Computed values

PBEsol run on In3AlP4 (R-3m) finished: density of states within about 0.4 eV of the Fermi level = 0.432 states/eV per atom
r2SCAN run on tetragonal MnFe₃Co₃Pt (P4mm), Ag-for-Mn substitution (Ag_Mn), 1 in 4 (remark: not the ground state) finished: density of states within about 0.4 eV of the Fermi level = 0.812 states/eV per atom, spin polarisation near the Fermi level = -61.96 %, net spin moment of the cell = 66.47 μB, largest spin moment on one atom = 3.551 μB